Crystal; Symmetry; System; observed; Functional; Remark; Result
Ba1 O9 Sr2 Ti3; P3m1, No. 156; -; -; DFT (PBEsol); -; hole effective mass mh* harmonically averaged over directions 1.129 mₑ
CdI2-type magnesium iodide; -; 2D slab, 2-layer; -; GLLB-SC; -; hole effective mass mh* harmonically averaged over directions 0.710 mₑ
Cd1 Ge1 Li2 S4; Pmn21, No. 31; -; -; DFT (PBEsol); -; "hole effective mass mh* harmonically averaged over directions 0.783 mₑ; highest Gamma-point phonon wavenumber of the calculated cell 412.4 cm^-1"
ordered GeS0.5Se0.5; P21/m, No. 11; -; -; DFT-LDA; -; "hole effective mass mh* harmonically averaged over directions 0.414 mₑ; shear modulus (VRH average) 28.21 GPa; Young's modulus E in the Hill approximation 69.48 GPa; Poisson's ratio from the Hill-averaged bulk and shear moduli 0.231"
Bi1 Sb1 Te3; R3m, No. 160; 2D slab, 3-layer; -; PBE+D3(BJ); -; hole effective mass mh* harmonically averaged over directions 0.344 mₑ
pyrite-type magnesium ditelluride; -; -; -; DFT (PBEsol); -; hole effective mass mh* harmonically averaged over directions 0.590 mₑ
Hf4 O20 S1 Te3; Pm, No. 6; -; -; DFT-LDA; -; hole effective mass mh* harmonically averaged over directions 1.829 mₑ
Hg1 S2 Sb1 Se1; -; 2D slab; -; DFT (PBE); -; hole effective mass mh* harmonically averaged over directions 0.492 mₑ
ordered Hf0.5Zr0.5S2; P21/m, No. 11; 2D slab, layer number N = 1; -; PBE+D3(BJ); -; hole effective mass mh* harmonically averaged over directions 0.255 mₑ
Sn3Si5GeC9; P31m; -; -; DFT (PBEsol); -; "hole effective mass mh* harmonically averaged over directions 0.471 mₑ; shear modulus (VRH average) 130.8 GPa; Young's modulus E in the Hill approximation 316.4 GPa; energy of mixing ΔE_mix (reference states: SnSi2C3 and SnGe2C3, both in space group P3m1) -0.561 meV/atom"
CrSiTe3; R-3; sheet, 2 layers; -; DFT-LDA; -; "hole effective mass mh* harmonically averaged over directions 0.250 mₑ; largest atomic spin magnetic moment 3.474 μB"
anti-litharge copper(I) iodide; -; -; CuI (γ, F-43m): hole mass 1.4 m_e; GLLB-SC; -; hole effective mass mh* harmonically averaged over directions 0.508 mₑ
C1 O6 Si1 Ti1; P2, No. 3; -; -; LDA+U; doubtful; hole effective mass mh* harmonically averaged over directions 1.944 mₑ
I1 Li1 O4; I41/a, No. 88; 2D slab, layer number N = 1; -; r²SCAN+D4; -; hole effective mass mh* harmonically averaged over directions 2.752 mₑ
Sn2GeSe6; P-31m; sheet, 2 layers; -; PBE+D3(BJ); -; hole effective mass mh* harmonically averaged over directions 0.310 mₑ
Al5 As3 Ga1 P3; Pmm2, No. 25; -; -; DFT-LDA; -; "hole effective mass mh* harmonically averaged over directions 0.264 mₑ; energy of mixing ΔE_mix (reference states: GaAl5As6 and GaAl5P6, both in space group Pmm2) 7.743 meV/atom"